Computed values

tetragonal (P42/nmc) Hf0.5Zr0.5O2 with Ga on 12.5% of the cation sites and compensating vacancies on 3.12% of the O sites, clamped to the polar phase's (111) plane at -2% biaxial strain, in its own lowest orientation, one quasi-random Hf14Zr14Ga4O62 cell / r²SCAN+rVV10 (remark: the tetragonal cell is distorted, and is tetragonal only on average) / average Born effective charge of Ga 3.29 e / average Born effective charge of Hf 5.21 e / average Born effective charge of Zr 5.27 e / average Born effective charge of O -2.58 e